Compound	Symmetry	Functional	Unit-cell parameter a [angstrom]	Unit-cell edge length b [angstrom]	Cell length c [angstrom]	Calculated density [g/cm³]	Average nearest-neighbor distance [angstrom]	Lattice angle β of the conventional cell [deg]
Ba<sub>2</sub>Ag<sub>5</sub>LaSe<sub>5</sub>S	Cm	r²SCAN	14.41	4.398	11.58	6.255	2.739	93.88